DFT results

Formula & Space group & System & Method & Total energy per atom referenced to zero strain [meV per atom] & Uniaxial normal stress (compression negative) [GPa] \\
\hline
RbKS3 & Cmc2_1 & -1.5% [001] uniaxial strain & LDA & 0.482 & -0.413 \\